r2SCAN meta-GGA run on Ag2BiF5 (001) surface in No. 62 finished: surface formation energy = 0.32 J/m²
r2SCAN meta-GGA run on VW4 in No. 139 finished: calculated density = 17.02 g/cc, energy above the convex hull of competing phases = 11 meV per atom, energy of cohesion = 7.38 eV/atom, N(E_F) = 0.36 per eV per atom
r2SCAN+U run on BiFeO4 in No. 65 finished: average volume per atom = 12.1 A^3/atom
G0W0@r2SCAN run on RaSrSi2N4 in P21/c finished: calculated G0W0 band gap = 4.20 eV
HSE06 hybrid DFT run on Lu2MgO4 in No. 227 finished: calculated minimum direct energy gap = 5.44 eV, calculated SOC-corrected band gap = 5.40 eV
r2SCAN+rVV10 run on CuZn5S5Br in No. 26 finished: average surface energy of the equilibrium crystal shape = 0.37 J/m², dominant facet family's share of the equilibrium crystal shape (ECS) area = 62 %, flatness of the crystal's equilibrium form = 2.85, formation energy at a particle size of 5 nm = -0.775 eV/atom
r2SCAN meta-GGA run on Zn3Si7P6 in I-43m finished: net spin moment = 0.10 Bohr magnetons per atom
HSE06 hybrid DFT run on GePBr in No. 62 finished: calculated minimum direct energy gap = 2.87 eV